Computed values

| Compound | Space group | Functional | Result |
|---|---|---|---|
| Y6P2TeS3 | C2/m, No. 12 | DFT (r2SCAN) | unscreened Drude plasma energy 3.34 eV; lowest principal unscreened plasma frequency 2.56 eV; energy of the lowest plasmon mode 2.10 eV; width of the transparency window above the plasmon 0.00 eV; plasmonic quality factor −ε_1/ε_2 at 633 nm 0.33; solar absorptance of an opaque sample 48 % |
| Cu3La | Pnma, No. 62 | DFT (r2SCAN) | unscreened Drude plasma energy 2.47 eV; lowest principal unscreened plasma frequency 2.35 eV; plasmonic quality factor −ε_1/ε_2 at 633 nm 0.33; solar absorptance of an opaque sample 39 %; visible light transmittance of a 10 nm film 27 %; average imaginary part of the interband relative permittivity (800–2500 nm) 46 |
| Rh6CaSbAs3 | P-6m2, No. 187 | DFT (r2SCAN) | unscreened Drude plasma energy 2.77 eV; energy of the lowest plasmon mode 20.54 eV; solar absorptance of an opaque sample 47 %; visible light transmittance of a 10 nm film 21 %; spectral width of the hyperbolic regime 0.00 eV; average imaginary part of the interband relative permittivity (800–2500 nm) 31 |
| Zn4PtSr | P-6m2, No. 187 | DFT (r2SCAN) | unscreened Drude plasma energy 5.63 eV; lowest principal unscreened plasma frequency 4.75 eV; energy of the lowest plasmon mode 11.38 eV; plasmonic quality factor −ε_1/ε_2 at 633 nm 0.87; solar absorptance of an opaque sample 29 %; visible light transmittance of a 10 nm film 35 % |
| Pt2PdRu | P4/mmm, No. 123 | DFT (r2SCAN) | unscreened Drude plasma energy 6.63 eV; lowest principal unscreened plasma frequency 5.77 eV; plasmonic quality factor −ε_1/ε_2 at 633 nm 0.94; solar absorptance of an opaque sample 20 %; visible light transmittance of a 10 nm film 13 %; spectral width of the hyperbolic regime 0.00 eV |
| InPt4Rh | C2/m, No. 12 | DFT (r2SCAN) | unscreened Drude plasma energy 4.39 eV; lowest principal unscreened plasma frequency 3.62 eV; energy of the lowest plasmon mode 23.77 eV; plasmonic quality factor −ε_1/ε_2 at 633 nm 0.53; solar absorptance of an opaque sample 29 %; visible light transmittance of a 10 nm film 18 % |
| InNiCoZr | F-43m, No. 216 | DFT (r2SCAN) | unscreened Drude plasma energy 3.26 eV; energy of the lowest plasmon mode 14.16 eV; plasmonic quality factor −ε_1/ε_2 at 633 nm 0.10; solar absorptance of an opaque sample 51 %; visible light transmittance of a 10 nm film 31 %; average imaginary part of the interband relative permittivity (800–2500 nm) 15 |
| SnGaZr4N2 | P-6m2, No. 187 | DFT (r2SCAN) | unscreened Drude plasma energy 4.50 eV; lowest principal unscreened plasma frequency 3.08 eV; energy of the lowest plasmon mode 14.80 eV; solar absorptance of an opaque sample 42 %; visible light transmittance of a 10 nm film 21 %; spectral width of the hyperbolic regime 0.00 eV |
| Au6CuNi | I4/mmm, No. 139 | DFT (r2SCAN) | unscreened Drude plasma energy 6.62 eV; lowest principal unscreened plasma frequency 6.12 eV; plasmonic quality factor −ε_1/ε_2 at 633 nm 1.1; solar absorptance of an opaque sample 28 %; visible light transmittance of a 10 nm film 33 %; spectral width of the hyperbolic regime 0.00 eV |
| IrCo5 | Cmmm, No. 65 | DFT (r2SCAN) | unscreened Drude plasma energy 6.50 eV; lowest principal unscreened plasma frequency 6.23 eV; energy of the lowest plasmon mode 21.77 eV; plasmonic quality factor −ε_1/ε_2 at 633 nm 0.31; solar absorptance of an opaque sample 31 %; visible light transmittance of a 10 nm film 18 % |
| IrMoHf2 | P4/mmm, No. 123 | DFT (r2SCAN) | unscreened Drude plasma energy 4.72 eV; lowest principal unscreened plasma frequency 4.15 eV; energy of the lowest plasmon mode 13.91 eV; plasmonic quality factor −ε_1/ε_2 at 633 nm 0.13; solar absorptance of an opaque sample 40 %; visible light transmittance of a 10 nm film 27 % |
| Zn2PtPd8 | C2/m, No. 12 | DFT (r2SCAN) | unscreened Drude plasma energy 3.60 eV; lowest principal unscreened plasma frequency 3.14 eV; plasmonic quality factor −ε_1/ε_2 at 633 nm 0.59; solar absorptance of an opaque sample 30 %; visible light transmittance of a 10 nm film 21 %; spectral width of the hyperbolic regime 0.00 eV |
| PtIr5W2 | Amm2, No. 38 | DFT (r2SCAN) | unscreened Drude plasma energy 4.09 eV; lowest principal unscreened plasma frequency 3.83 eV; solar absorptance of an opaque sample 39 %; visible light transmittance of a 10 nm film 12 %; spectral width of the hyperbolic regime 0.00 eV; average imaginary part of the interband relative permittivity (800–2500 nm) 47 |
| Y2CaSi6 | P6/mmm, No. 191 | DFT (r2SCAN) | unscreened Drude plasma energy 6.00 eV; lowest principal unscreened plasma frequency 4.25 eV; energy of the lowest plasmon mode 15.54 eV; plasmonic quality factor −ε_1/ε_2 at 633 nm 1.0; solar absorptance of an opaque sample 30 %; visible light transmittance of a 10 nm film 26 % |
| Al7Zn3Ag2 | P2/m, No. 10 | DFT (r2SCAN) | unscreened Drude plasma energy 7.08 eV; lowest principal unscreened plasma frequency 6.19 eV; energy of the lowest plasmon mode 13.58 eV; plasmonic quality factor −ε_1/ε_2 at 633 nm 1.2; solar absorptance of an opaque sample 17 %; visible light transmittance of a 10 nm film 10 % |
| GaNi2Sc6 | Immm, No. 71 | DFT (r2SCAN) | unscreened Drude plasma energy 1.57 eV; lowest principal unscreened plasma frequency 1.39 eV; energy of the lowest plasmon mode 13.73 eV; plasmonic quality factor −ε_1/ε_2 at 633 nm 0.15; solar absorptance of an opaque sample 43 %; visible light transmittance of a 10 nm film 27 % |
| Au4ZnAl | C2/c | DFT (r2SCAN) | unscreened Drude plasma energy 6.22 eV; lowest principal unscreened plasma frequency 5.46 eV; plasmonic quality factor −ε_1/ε_2 at 633 nm 0.86; solar absorptance of an opaque sample 24 %; visible light transmittance of a 10 nm film 20 %; spectral width of the hyperbolic regime 0.00 eV |
| Fe5Y2C4 | Fmmm, No. 69 | DFT (r2SCAN) | unscreened Drude plasma energy 2.64 eV; lowest principal unscreened plasma frequency 2.31 eV; energy of the lowest plasmon mode 13.15 eV; solar absorptance of an opaque sample 49 %; visible light transmittance of a 10 nm film 23 %; spectral width of the hyperbolic regime 0.00 eV |
| Bi4Au2Ba3 | C2/m, No. 12 | r2SCAN+rVV10 | unscreened Drude plasma energy 2.28 eV; lowest principal unscreened plasma frequency 0.98 eV; energy of the lowest plasmon mode 10.29 eV; solar absorptance of an opaque sample 54 %; visible light transmittance of a 10 nm film 27 %; spectral width of the hyperbolic regime 0.00 eV |
| Ga12ZnMg3 | P4/mmm, No. 123 | DFT (r2SCAN) | unscreened Drude plasma energy 8.76 eV; lowest principal unscreened plasma frequency 7.82 eV; energy of the lowest plasmon mode 13.69 eV; plasmonic quality factor −ε_1/ε_2 at 633 nm 2.4; solar absorptance of an opaque sample 10 %; visible light transmittance of a 10 nm film 10 % |
| Cu2TeS | R3m | DFT (r2SCAN) | unscreened Drude plasma energy 5.03 eV; lowest principal unscreened plasma frequency 4.36 eV; energy of the lowest plasmon mode 3.10 eV; width of the transparency window above the plasmon 0.00 eV; plasmonic quality factor −ε_1/ε_2 at 633 nm 2.2; solar absorptance of an opaque sample 32 % |
| CuIr2Ni | P4mm, No. 99 | DFT (r2SCAN) | unscreened Drude plasma energy 4.90 eV; lowest principal unscreened plasma frequency 4.64 eV; plasmonic quality factor −ε_1/ε_2 at 633 nm 0.65; solar absorptance of an opaque sample 26 %; visible light transmittance of a 10 nm film 13 %; spectral width of the hyperbolic regime 0.00 eV |
| ZnCoFeTi | Pmmm, No. 47 | DFT (r2SCAN) | unscreened Drude plasma energy 2.28 eV; lowest principal unscreened plasma frequency 1.94 eV; energy of the lowest plasmon mode 15.80 eV; solar absorptance of an opaque sample 41 %; visible light transmittance of a 10 nm film 15 %; spectral width of the hyperbolic regime 0.00 eV |
| MoV2Ti4 | R-3m, No. 166 | DFT (r2SCAN) | unscreened Drude plasma energy 3.04 eV; lowest principal unscreened plasma frequency 2.97 eV; energy of the lowest plasmon mode 9.85 eV; plasmonic quality factor −ε_1/ε_2 at 633 nm 0.10; solar absorptance of an opaque sample 39 %; visible light transmittance of a 10 nm film 24 % |
| FePS | Pmn21, No. 31 | DFT (r2SCAN) | unscreened Drude plasma energy 1.53 eV; lowest principal unscreened plasma frequency 0.95 eV; energy of the lowest plasmon mode 22.45 eV; solar absorptance of an opaque sample 57 %; visible light transmittance of a 10 nm film 29 %; spectral width of the hyperbolic regime 0.00 eV |
| Pd4TaTi | P4/mmm, No. 123 | DFT (r2SCAN) | unscreened Drude plasma energy 4.06 eV; lowest principal unscreened plasma frequency 3.36 eV; energy of the lowest plasmon mode 11.24 eV; solar absorptance of an opaque sample 50 %; visible light transmittance of a 10 nm film 19 %; spectral width of the hyperbolic regime 0.00 eV |
| LaScPd2 | P4/mmm | DFT (r2SCAN) | unscreened Drude plasma energy 5.28 eV; lowest principal unscreened plasma frequency 4.68 eV; energy of the lowest plasmon mode 10.74 eV; plasmonic quality factor −ε_1/ε_2 at 633 nm 0.27; solar absorptance of an opaque sample 42 %; visible light transmittance of a 10 nm film 32 % |
| InAuCu2 | Pmmn, No. 59 | DFT (r2SCAN) | unscreened Drude plasma energy 8.42 eV; lowest principal unscreened plasma frequency 7.81 eV; energy of the lowest plasmon mode 11.99 eV; plasmonic quality factor −ε_1/ε_2 at 633 nm 1.8; solar absorptance of an opaque sample 23 %; visible light transmittance of a 10 nm film 43 % |
| RhCo4Sc5 | P4/mmm, No. 123 | DFT (r2SCAN) | unscreened Drude plasma energy 2.94 eV; lowest principal unscreened plasma frequency 2.38 eV; energy of the lowest plasmon mode 13.27 eV; solar absorptance of an opaque sample 47 %; visible light transmittance of a 10 nm film 28 %; spectral width of the hyperbolic regime 0.00 eV |
| Sr2NiCu3Si2 | P3m1 | DFT (r2SCAN) | unscreened Drude plasma energy 4.53 eV; lowest principal unscreened plasma frequency 1.92 eV; energy of the lowest plasmon mode 12.21 eV; plasmonic quality factor −ε_1/ε_2 at 633 nm 0.40; solar absorptance of an opaque sample 42 %; visible light transmittance of a 10 nm film 44 % |
| YCaBa2Te4 | P2/m, No. 10 | r2SCAN+rVV10 | unscreened Drude plasma energy 2.95 eV; lowest principal unscreened plasma frequency 2.80 eV; energy of the lowest plasmon mode 1.19 eV; width of the transparency window above the plasmon 1.56 eV; solar absorptance of an opaque sample 74 %; visible light transmittance of a 10 nm film 89 % |
| Cu4Zr3Si4 | Immm, No. 71 | DFT (r2SCAN) | unscreened Drude plasma energy 3.72 eV; lowest principal unscreened plasma frequency 3.57 eV; energy of the lowest plasmon mode 17.37 eV; solar absorptance of an opaque sample 48 %; visible light transmittance of a 10 nm film 25 %; spectral width of the hyperbolic regime 0.00 eV |